DFT results

- a-Si:H with 10 at.% H (H12Si108 model), reaction Si-H + H2 → Si-H + H2 of one molecule with one Si-H bond, at one 1.5 Å bond picked for a low transition state, with the attacked Si bonded to 1 H and 3 Si, and the leaving H to 1 Si: transition-state theory on r2SCAN+rVV10 (remark: not checked against measurements; a learned potential made the glass; other bonds change too; some cells of the glass have a lower form; the highest of 2 saddles; a higher saddle may lie on the way; no tunnelling or back reaction) base-10 logarithm of the per-bond reaction rate in s⁻¹ under equilibrium with the gas phase (p = 1 bar, T = 400 °C) -7.9, base-10 logarithm of the per-bond reaction rate in s⁻¹ under equilibrium with the gas phase (p = 1 bar, T = 900 °C) -1.5